Computed values

Ga2GeS [I-42d], neutral S vacancy
functional: r²SCAN
change in net spin moment caused by a single vacancy: 0.00 μ_B